Simulation summary

| crystal | symmetry | case | method | result | expt. |
|---|---|---|---|---|---|
| HgClI | No. 115 | - | LAK | calculated smallest direct gap 1.103 eV | - |
| sodium iodide | No. 225 | +2.4% biaxial strain parallel to (110), zero out-of-plane strain | PBEsol | calculated smallest direct gap 3.429 eV | unstrained NaI (Fm-3m): band gap 5.9 eV |
| SiWO₅ | No. 107 | at p = 20 GPa | PBE | calculated smallest direct gap 2.086 eV | - |
| CdHgSSe | No. 156 | - | WC | volume 26.8 Å³ per atom | - |